Calculated properties

Formula & Symmetry & System & Functional & Remark & Result \\
\hline
Sr$_2$Rh$_4$Ga$_3$Sn & P-4m2 & neutral tin antisite on the gallium site (5-fold site), 30-atom supercell, elemental reference states & PET-OMAD-S (machine-learned potential) & - & E$_{form}$ 0.07 eV \\
V$_5$Al$_3$ & I4/mmm & (100) surface, 5.5 Å thick layer & PET-OMAD-S (machine-learned potential) & - & surface formation energy 2.07 J/m2 \\
Ta$_5$W$_4$Zn & P4/mmm & - & HSE06 hybrid DFT & - & calculated energy band gap 0.00 eV \\
Sn2S3 & - & Cl substituting for S (2-fold site) in a sheet, 1 in 18 & r²SCAN+D3(BJ) & - & substitution energy -0.53 eV \\
CaYIr$_2$Ga & C2 & neutral calcium antisite on the yttrium site, 35-atom supercell & r2SCAN meta-GGA & doubtful: the result may have an error that comes from the set-up or the analysis & average nearest-neighbor outward relaxation at the defect site 0.012 angstrom \\
SrPb2SnO & P4/mmm & - & r2SCAN meta-GGA & - & calculated energy band gap 0.00 eV \\
α-Nb$_2$C & Pnma & (010) surface, 9.2 Å thick layer & DFT (PBEsol) & - & electronic density of states near the Fermi level (within about 0.2 eV) 0.590 states/eV per atom \\
Ba$_3$SbO$_6$ & R-3 & - & DFT-LDA & - & electronic density of states near the Fermi level (within about 0.4 eV) 0.805 states/eV per atom \\
B$_5$N$_4$P & I-4 & (100) surface, 6.0 Å thick layer & r²SCAN+D4 & - & ionisation energy 5.39 eV \\
Zn$_8$AgSe$_9$ & P1 & closely spaced impurity pair & HSE06 hybrid DFT & doubtful: it includes the strain energy of another functional's geometry & pair binding energy (negative = bound) -0.289 eV \\
K2TiF5 & Immm & - & DFT (PBEsol) & - & polycrystalline longitudinal elastic wave velocity v$_l$ 4.851 km/s; transverse elastic wave velocity in the polycrystal 2.585 km/s; Debye characteristic temperature from elastic data 335.7 K \\
Ca$_3$NiAl$_3$Si$_2$ & P-62m & (10-10) surface, 11.8 Å thick layer & r2SCAN meta-GGA & - & surface formation energy 1.12 J/m2 \\